Simulation summary

clean Ir(111) surface, surface Ir atom (bonded to 9 Ir, and to Hf of the adsorbate; level with the adsorbate-free surface's top heavy atom) beside intact adsorbed HfCl4, θ = 0.98 nm⁻² by r2SCAN+rVV10 → shortest Ir–Ir bond 2.65 Å, largest bonded Ir–Ir distance 2.84 Å, surface–adsorbate Ir–Hf bond length 2.54 Å